Simulation summary

hydroxylated α-cristobalite SiO2(101) (single silanols, 4.9 OH/nm²), band of the symmetric Si-C stretch of CH3 bonded to Si (mixed with the symmetric Si-O stretch of O bonded to two Si; one mode per cell) at the reacting site before the step O-SiMe3* + HfCl4 → O-HfCl3* + SiMe3Cl (earlier: SiMe3(NMe2) binds at O-H and loses NMe2 as HNMe2), 1.6 nm² surface cell; DFT-PBEsol; average bond length for the stretching mode 1.864 Å